HSE06 gives NaAlS2 (I-42d) a formation energy from the elements of -1.36 eV atom⁻¹. Measurements on V3O7 (C2/c) find a formation enthalpy of -2327.9 kJ/mol (298 K). r²SCAN predicts that monoclinic V3O7 (trivanadium heptaoxide) (Cm, no. 8) has a formation energy from the elements of -2.48 eV atom⁻¹. r²SCAN predicts that cubic Pr-Au-Bi compound PrAu4Bi (F-43m, no. 216) has a formation energy from the elements of -0.46 eV atom⁻¹. PBE predicts that cubic Co-Ir compound Co7Ir (Fm-3m, no. 225) has a formation energy from the elements of 0.03 eV atom⁻¹. r²SCAN gives monoclinic AsOSe2Y (P2/c, no. 13) a formation energy from the elements of -1.77 eV atom⁻¹. PBEsol predicts that Ni2RhAl3 (P4/mmm) has a formation energy from the elements of -0.80 eV atom⁻¹. r2SCAN+rVV10 gives cubic C6Cs2CuFeN6 (Fm-3m, no. 225) a formation energy from the elements of -0.09 eV atom⁻¹. PBE predicts that tetragonal Ta-Ir compound Ta3Ir13 (P4/mmm, no. 123) has a formation energy from the elements of -0.48 eV atom⁻¹. r2SCAN+rVV10 gives hexagonal Zr2Ti3PtSb3 (zirconium titanium platinum antimonide) (P63/mcm, no. 193) a formation energy from the elements of -0.72 eV atom⁻¹. r²SCAN predicts that ScNiSi (P63/mmc) has a formation energy from the elements of -0.82 eV atom⁻¹. In the lab, PbO (phase not stated) shows a formation enthalpy of -219.2 kJ/mol (298 K). optB86b-vdW predicts that orthorhombic PbO (plumbous oxide) (Pmn21, no. 31) has a formation energy from the elements of -1.17 eV atom⁻¹. As measured, FeO(OH) (Pnma) has a formation enthalpy of -559.3 kJ/mol (goethite (α), 298 K). r2SCAN+U predicts that FeO(OH) (Pnma) has a formation energy from the elements of -1.43 eV atom⁻¹. As measured, LaI3 (Cmcm) has a formation enthalpy of -167.4 kcal/mol (298 K). PBEsol gives orthorhombic LaI3 (lanthanum(III) iodide) (Cmcm, no. 63) a formation energy from the elements of -1.54 eV atom⁻¹. r²SCAN gives rhombohedral Na-Zn-Bi compound NaZn4Bi3 (R-3m, no. 166) a formation energy from the elements of -0.01 eV atom⁻¹. r²SCAN predicts that monoclinic Cu2Mn4Se5 (copper manganese selenide) (Cm, no. 8) has a formation energy from the elements of -0.69 eV atom⁻¹. r²SCAN predicts that monoclinic Sc-Ir-Zn compound ScIr5Zn4 (C2/m, no. 12) has a formation energy from the elements of -0.40 eV atom⁻¹.